Relaxed structures from a DFT study of the aqueous cleavage of the Si-O bond of SiF3-OPO(OH)2 (a cluster model of phosphosilicate glass) by H3PO4; 3 further explicit waters

They can include metastable forms and fragments. Learned potentials proposed many of the starting structures.

The reactants' complex (3 F, 11 H, 11 O, 2 P and 1 Si atoms, singlet), relaxed in B3LYP-D4 in a continuum of water:
28
pbc="F F F"
O -1.915 -0.003 0.238
P -1.519 1.402 0.579
O -2.841 2.155 1.031
O -0.736 2.21 -0.406
O -0.666 1.309 1.95
Si 0.692 1.579 2.73
F 1.182 0.298 3.513
F 1.865 2.128 1.827
F 0.437 2.688 3.836
O 0.739 -2.516 -0.77
P 0.925 -1.89 0.654
O -0.478 -1.858 1.355
O 1.779 -2.933 1.465
O 1.629 -0.579 0.656
O -1.204 -1.33 -2.032
O 1.449 1.163 -1.225
O 0.777 -0.031 -3.383
H -2.74 3.112 1.174
H 0.592 1.643 -0.935
H -0.026 -2.12 -1.311
H -1.106 -1.159 0.971
H 1.427 -3.841 1.504
H -1.575 -0.787 -1.291
H -1.933 -1.872 -2.372
H 1.227 0.697 -2.117
H 1.579 0.438 -0.519
H -0.034 -0.493 -3.06
H 0.475 0.591 -4.063

The products' complex (3 F, 11 H, 11 O, 2 P and 1 Si atoms, singlet), relaxed in B3LYP-D4 in a continuum of water:
28
pbc="F F F"
O 0.004 2.522 1.644
P -1.331 2.198 0.904
O -1.145 2.453 -0.631
O -2.316 3.333 1.383
O -1.91 0.864 1.228
Si 2.152 -0.651 1.1
F 3.355 -1.004 0.059
F 1.055 -1.839 1.348
F 3.08 -1.213 2.383
O -0.495 0.356 -2.056
P 0.806 -0.304 -1.688
O 2.019 0.215 -2.55
O 0.778 -1.853 -1.95
O 1.18 -0.01 -0.237
O -1.008 -2.91 -0.267
O 1.948 0.835 1.831
O -2.43 -0.75 -0.647
H -0.865 1.667 -1.201
H -2.017 4.251 1.255
H -1.816 -0.353 -1.341
H 1.887 0.211 -3.515
H 0.094 -2.352 -1.416
H -1.367 -3.812 -0.288
H -0.477 -2.836 0.547
H 0.746 1.828 1.656
H 2.36 0.922 2.705
H -2.003 -1.641 -0.426
H -2.284 -0.127 0.169

An intermediate (3 F, 11 H, 11 O, 2 P and 1 Si atoms, singlet), relaxed in B3LYP-D4 in a continuum of water:
28
pbc="F F F"
O -1.409 0.179 -1.976
P -1.408 -1.237 -1.503
O -2.495 -1.527 -0.406
O -1.819 -2.16 -2.72
O -0.047 -1.764 -1.019
Si 1.064 -1.53 0.334
F 2.228 -1.121 1.459
F 0.155 -2.434 1.391
F 1.948 -2.845 -0.191
O 0.114 -0.063 0.832
P 0.011 1.446 0.815
O 1.229 2.196 1.409
O -1.158 1.89 1.734
O -0.186 1.948 -0.643
O 3.427 1.626 0.114
O -3.244 0.384 1.308
O 2.071 -0.452 -0.878
H -2.736 -0.784 0.221
H -1.789 -3.119 -2.552
H -3.57 -0.037 2.121
H 2.645 0.29 -0.532
H -2.009 1.352 1.611
H 4.211 1.428 0.654
H 2.113 2.048 0.938
H 3.714 2.282 -0.544
H -4.005 0.874 0.95
H -0.686 1.272 -1.244
H 1.626 -0.143 -1.685

An intermediate (3 F, 11 H, 11 O, 2 P and 1 Si atoms, singlet), relaxed in B3LYP-D4 in a continuum of water:
28
pbc="F F F"
O -1.458 2.188 -0.995
P -1.233 1.836 0.435
O -2.343 2.56 1.295
O 0.126 2.357 1.029
O -1.287 0.311 0.66
Si -1.22 -0.872 1.968
F -1.267 -1.999 3.19
F -1.803 0.256 2.997
F -2.134 -1.842 1.024
O 2.914 -1.388 1.677
P 1.663 -0.873 0.878
O 1.91 0.542 0.478
O 1.502 -1.872 -0.308
O 0.441 -1.053 1.827
O -0.752 -1.805 -1.648
O -0.396 0.605 -2.693
O 2.061 1.009 -2.217
H -2.35 2.323 2.24
H 0.896 1.733 0.841
H 2.871 -2.306 2.003
H 0.621 0.775 -2.549
H 0.645 -1.849 -0.845
H -0.89 -2.553 -2.252
H -1.481 -1.842 -1.002
H -0.582 -0.322 -2.353
H -0.871 1.251 -2.051
H 2.321 1.927 -2.392
H 2.099 0.901 -1.236

The products' complex (3 F, 11 H, 11 O, 2 P and 1 Si atoms, singlet), relaxed in B3LYP-D4 in a continuum of water:
28
pbc="F F F"
O 0.073 2.491 1.815
P -1.127 2.009 1.073
O -1.113 2.234 -0.473
O -2.352 2.877 1.579
O -1.382 0.5 1.353
Si 2.592 -0.183 1.137
F 4.172 0.144 1.004
F 2.839 -1.78 0.792
F 1.856 -0.523 2.533
O -0.112 0.395 -1.957
P 1.078 -0.391 -1.537
O 2.36 -0.202 -2.437
O 0.838 -1.927 -1.498
O 1.597 0.115 -0.157
O -1.546 -2.866 -1.104
O 2.413 1.594 1.635
O -3.007 -0.732 -0.15
H -0.697 1.506 -1.054
H -3.198 2.708 1.128
H -2.549 -1.535 -0.496
H 2.263 -0.471 -3.368
H -0.106 -2.265 -1.33
H -1.904 -3.241 -1.927
H -1.524 -3.607 -0.475
H 1.446 1.968 1.709
H 2.934 2.238 1.126
H -3.783 -1.059 0.332
H -2.06 0.002 0.748
